Computed values

r²SCAN with HSE06 band edges run on AlTlSiO₄ (Pnma), phosphorus replacing silicon, in the growth environment that most promotes this defect finished: formation energy in the +1 charge state with the Fermi level at the valence band maximum = -3.40 eV, formation energy in the 0 charge state with the Fermi level at the valence band maximum = 1.38 eV, formation energy in the -1 charge state with the Fermi level at the valence band maximum = 6.45 eV
r²SCAN run on Ag₄Mg₆Ba (P6̄m2), (101̄0) surface plane, outermost layer 2 Mg, subsurface Ag and, on the other side, outermost layer Ba, subsurface Mg finished: average surface energy of the two slab faces = 0.70 J/m², mean tensile surface stress averaged over in-plane directions = 1.0 N/m